Task: estimate the HSE06-D3(BJ)//r²SCAN+rVV10 result for the etch step (*Si)SiBr3 + Cl2(g) → *SiCl + SiBr3Cl(g) (Cl2 breaking the last Si-Si back bond; once the site has reacted with 2 Br2) on silicon (100) surface in the 2×1 reconstruction with one bromine atom at each end of every dimer (1.18 nm² slab model) (remark: includes the strain of a crowded layer; its k-points omit Γ, so the gap may be too wide; may include the relief of strain in an etched pit).
Answer: calculated gap of the thin slab with its surface states (after the step, with any gaseous product gone) 1.97 eV, highest occupied level of the slab (after the step, with any gaseous product gone, relative to vacuum) -6.26 eV and lowest unoccupied level of the slab (after the step, with any gaseous product gone, relative to vacuum) -4.29 eV

Task: estimate the BEEF-vdW on rescaled rev-vdW-DF2 geometries result for inward fluorine diffusion at IrSi(011) (Si-terminated) (in the b < a < c setting, the least strongly adsorbed atom of 5.1 F atoms/nm² (4 atoms/cell), the others still on the surface, from the most stable site in the top 2.15 Å to the most stable site 2.15 to 4.3 Å below the surface) (remark: not checked against measurements; a host atom moved far off its site; a whole plane shifted sideways, so it may depend on the slab's size).
Answer: overall barrier (without zero-point energy) 1.60 eV